| compound | system | functional | remark | work function of the uncoated surface [eV] |
|---|---|---|---|---|
| Ir(111) (clean surface) | ordered monolayer of the amine C6H7N (R-NH2 → RNH2*, R = phenyl), 4.49 molecules per nm², 2 per cell | rev-vdW-DF2 | not checked against measurements | 5.79 |